Simulation summary

oxidative addition step Rh(acac)(CO) (g) + SiH2Cl2 (g) → Rh(SiH2Cl)(acac)Cl(CO) (g), acac: acetylacetonate by transition-state theory with Eckart tunneling on ωB97M-V//ωB97X-D3(BJ) (remark: this method missed its lab check on rates; in ωB97M-V at 300 °C it's limited by collisions, so only an upper bound; overstated, as the saddle lies below the reactants; may be far slower at low pressure) -> log10 of the reaction probability per collision (100 °C, high-pressure limit) 0.0, log10 of the reaction probability per collision (200 °C, high-pressure limit) 0.0, log10 of the reaction probability per collision (300 °C, high-pressure limit) 0.0, log10 of the reaction probability per collision (400 °C, high-pressure limit) -0.3
[Ce(C6H5O7)(H2O)6](aq), capped square antiprismatic, doublet, ligand bound by 1 alcohol OH and 2 carboxyl O, protonated at coordinated alcohol O; ligand, in any protonation state: citrate by ωB97M-V/SMD//B3LYP-D4 with no outer waters -> lowest Wiberg bond order from Ce to the ligand's carboxyl O 0.35, highest Wiberg bond order from Ce to the ligand's carboxyl O 0.43, Wiberg bond order from Ce to the ligand's alcohol OH 0.34, lowest Wiberg bond order from Ce to water 0.26, highest Wiberg bond order from Ce to water 0.28
gas-phase ion-pair formation e⁻ + (CH2SiH2)2 → C2H7Si2⁺ (SMILES [CH]1[SiH2]C[SiH2]1) (rearranged) + H⁻ + e⁻, parent molecule: 1,3-disilacyclobutane by r²SCAN-D4//ωB97X-D3(BJ) (remark: not checked against measurements) -> thermochemical threshold energy at 0 K 9.95 eV
gaseous Ni(dmap)2⁺, doublet, cation of: bis(1-dimethylamino-2-propoxo)nickel by ωB97X-D3(BJ) -> Ni-O distance (center to ligand) 1.744 Å, Ni-N distance (center to ligand) 1.938 Å, N-Ni-N angle 179 degrees, smallest N-Ni-O angle 89 degrees, largest N-Ni-O angle 91 degrees, O-Ni-O angle 173 degrees